N_O with added H near the a-HfO2/a-In2O3 interface, at a depth of 0.6 Å in amorphous In2O3 from interface 1
functional: TASK
remark: one site in one model; shallow levels aren't counted; the passivant doesn't stay bonded at the defect; includes a wider rearrangement of the stack; a more oxidized form may be more stable; its depth differs with its charge
stable charge with the Fermi level at the VBM of amorphous In2O3: 6 e
stable charge with the Fermi level at the CBM of amorphous In2O3: 0.00 e